Within RPBE//r²SCAN+rVV10, the reaction NH2* + H* → NH3(g) (recombinative desorption) at two neighbouring top atoms (Ga-NH2 and Ga-H) on H-terminated In0.25Ga0.75N(0001) apart from the reaction site (H on 3 of every 4 surface atoms, 1.11 nm² slab cell) (remark: not checked against measurements; one random arrangement of the alloy) is found to have an overall reaction energy, products separated of 1.67 eV, a reaction energy, final state = products on the surface before desorption of 0.66 eV and a desorption energy of the gaseous product of 1.01 eV. *SiF2 → *SiF + *F over Mo(111) was studied in rev-vdW-DF2 (remark: not checked against measurements), where its reaction energy relative to isolated adsorbed species, without coadsorbate interactions equals -0.26 eV.